Calculated properties

Li2Ga in Cmcm, uniaxial [010] strain of -1% by PBEsol → lowest optical phonon at the zone centre (negative if imaginary) 66.00 cm⁻¹
ZrTi2Ru3 in P4/mmm by PET-OMAD-S (machine-learned potential) → lowest optical phonon at the zone centre (negative if imaginary) 95.28 cm⁻¹
SrPdAu4 in P-6m2 by PET-OMat-S (machine-learned potential) → lowest optical phonon at the zone centre (negative if imaginary) 48.11 cm⁻¹
VRhSb in F-43m, at 7.5 GPa by HSE06 (remark: doubtful: the cells may be in different spin or electronic states, so their differences needn't come from the stated change) → lowest optical phonon at the zone centre (negative if imaginary) 169.9 cm⁻¹
K2Tl3InBr6 in C2 by PBEsol → lowest optical phonon at the zone centre (negative if imaginary) 23.85 cm⁻¹, mean electronic relative permittivity 4.435, long-wavelength refractive index (mean over directions) 2.106
TiCrC2 in R3m by SevenNet-0 (machine-learned potential) → lowest optical phonon at the zone centre (negative if imaginary) 115.4 cm⁻¹
Cu7Ga in Fm-3m by HSE12s → lowest optical phonon at the zone centre (negative if imaginary) 98.74 cm⁻¹
Sc2HfRu2 in P-3m1 by MACE-MPA-0 (machine-learned potential) → lowest optical phonon at the zone centre (negative if imaginary) 112.7 cm⁻¹
SrCa2Ga4 in Immm, under biaxial strain of +2.4% in the (001) plane by PET-OMAD-S (machine-learned potential) → lowest optical phonon at the zone centre (negative if imaginary) 64.86 cm⁻¹
NiAs-type magnesium telluride by r²SCAN → lowest optical phonon at the zone centre (negative if imaginary) 92.72 cm⁻¹, mean electronic relative permittivity 7.589, long-wavelength refractive index (mean over directions) 2.755
NiAgTe in P4/nmm by PBEsol → lowest optical phonon at the zone centre (negative if imaginary) 62.80 cm⁻¹, resistivity from phonons at 300 K (in the basal plane) 32.12 μΩ cm, resistivity from phonons at 300 K (along c) 35.90 μΩ cm, electron-phonon coupling constant λ 0.471, electrons' mean free path at 300 K 4.231 nm
GaSCl in P21/m by optPBE-vdW → lowest optical phonon at the zone centre (negative if imaginary) 66.80 cm⁻¹